DFT results

Crystal; Symmetry; Theory; Magnetic moment [Bohr magnetons per atom]
Fe3Co3Ni2Pd; P31m; PBEsol; 1.58